Calculated properties

RbLi₃TiS₄ [#3] by r2SCANh => total magnetic moment per atom 0.0 μB/atom
Bi₂IrI₃ [#12] by HSE06 hybrid DFT => theoretical E<sub>g</sub> (direct) 0.47 eV
ZrSi2-type HfSi<sub>2</sub> by r2SCAN meta-GGA => ΔH<sub>f</sub> -0.6 eV per atom
Li4SnS4 [I222] by r2SCAN meta-GGA => total magnetic moment per atom 0.0 μB/atom
Cs<sub>2</sub>AgVS<sub>4</sub> [Fddd] by HSE06 hybrid DFT => theoretical E<sub>g</sub> (direct) 2.59 eV
Na<sub>2</sub>TaSbO<sub>6</sub> [R-3] by HSE06 hybrid DFT => ΔH<sub>f</sub> -2.2 eV per atom
Ba2Fe4Cr2O11 [R3] by HSE06 hybrid DFT => HSE06 band gap 3.39 eV
SrSb<sub>2</sub>O<sub>4</sub> [C2] by DD-r2SCANH with spin-orbit coupling => theoretical band gap 3.4 eV